Simulation summary

Task: estimate the r²SCAN+D3(BJ) result for the (100) surface of ScAlO3 perovskite (space group Pnma) (7.8 Å film).
Answer: E_surf 2.14 J/m^2

Q: What does RS-DDH give for K2Au2ZrTe4 (space group C222)?
A: The calculated band gap is 1.72 eV.

Task: estimate the DFT-PBEsol result for substitutional Zn on the Co site (Zn(Co)) (6-fold site) in inverse spinel NiCo₂O₄ (space group Imma, orthorhombic) (sublattice concentration 1/8) (remark: doubtful).
Answer: electronic density of states near the Fermi level (within about 0.4 eV) 0.495 states/eV per atom, spin polarisation of the electronic states near the Fermi level -60.16 %, M_tot per cell 9 μB and largest single-site spin moment (m_max) 2.323 μB

Q: What does DFT-r2SCAN give for the (112̄0) facet of Hg1 In1 P1 Se1 (space group R3m, rhombohedral) (12.6 Å thick film)?
A: The ionization potential (IP) is 5.56 eV.

Q: What does DFT-PBEsol give for Ni4 Pt1 (space group I4/m, tetragonal)?
A: The magnetization M is 0.58 μB/atom.

Q: What does DFT-HSE06 give for substitutional Al on the vanadium site (Al(V)) in O4 Ti1 V1 (space group Pca2₁, orthorhombic) (sublattice concentration 1/8) (remark: doubtful: the cells may differ in a second way, such as a distortion that only some of them made, so their differences needn't come from the stated change)?
A: The calculated max. energy gap near E_F is 2.405 eV and the calculated occupied-unoccupied gap is 2.405 eV.

Q: What does DFT-HSE06 give for the (110) surface of CaLaNiCu (space group Amm2) (4.3 Å film)?
A: The calculated band gap is 0.00 eV.

Q: What does DFT-PBEsol give for Al5 As3 Ga3 P5 (space group Cm, monoclinic)?
A: The bulk modulus B_0 is 80 GPa.

Task: estimate the DFT-PBEsol result for CoNi2Cu2Al5 (space group P4mm).
Answer: mean atomic volume 12.1 Å^3/atom

Task: estimate the DFT-PBEsol result for the (112̄0) facet of As1 Sc2 Te1 (space group P6₃/mmc, hexagonal) (3.9 Å thick film).
Answer: E_surf 0.92 J/m^2

Q: What does PBEsol+DMFT give for substitutional Hf on the Ti site (Hf(Ti)) in C3 Si2 Ti1 (space group P3m1, trigonal) (sublattice concentration 1/9)?
A: The max. long-lived d moment (PM state) is 0.000 μB and the highest instantaneous on-site magnetic moment of the d electrons is 1.464 μB.

Task: estimate the DFT-r2SCAN result for substitutional Au on the Mo site (Au(Mo)) in Mo1 P1 (space group P3m1, trigonal) (sublattice concentration 1/18).
Answer: lattice constant a 3.251 angstrom, c 3.190 angstrom, average nearest-neighbor distance at the 6-coordinate dopant site 2.552 angstrom and relative change in mean atomic volume 1.272 %